crystal; case; theory; d_min(N_ads···Ru_surf), nonbonded [Å]; largest N-N bond length change upon adsorption [Å]
N2 on the Ru(0001) surface covered by one monolayer of H occupying fcc threefold hollows; coverage 0.99 per nm², intact; r²SCAN+rVV10; 3.88; 0.001